DFT results

formula  symmetry  method  formation energy [eV/atom]
Ba3Ag(PF6)8  No. 38  HSE06+D3  -2.90
Li2HgCl4  Imma  r2SCAN+rVV10  -1.55